DFT results

At the r2SCAN level, RhThBC (No. 129) shows a net magnetic moment of 0.00 μB per atom.

According to r2SCAN, PtYCaGe (No. 38) has a net magnetic moment of 0.00 μB per atom.